DFT results

1. monoclinic LiGeSbSe3 (P2_1/c): r2SCAN+rVV10, without spin-orbit coupling, over all directions effective mass of electrons 0.40 mₑ
2. cubic Rb2Ca2(SO4)3 (P2_13): r²SCAN E_form -2.26 eV per atom